DFT results

We ran Boltzmann equation in r2SCAN+U on FeGeO₃F (Amm2) (temperature: 300, grain: 20) and found that its average phonon linewidth-to-frequency ratio at 300 K from the Boltzmann transport equation with r2SCAN+U is 1.96 % and its proportion of κ_lat due to intermode phonon tunnelling at 300 K (Boltzmann transport, r²SCAN+U) is 2.78 %.
We ran DFT-r2SCAN on AgGaSi₂As₄ (I-4) (temperature: 300, grain: 50) and found that its c-axis phonon thermal conductivity κph at T = 300 K (Boltzmann transport equation, r²SCAN meta-GGA) is 8.68 W m-1 K-1 and its bulk-normalised phonon thermal conductivity κph/κph,bulk at grain size d = 50 nm and T = 300 K (r2SCAN) is 33 %.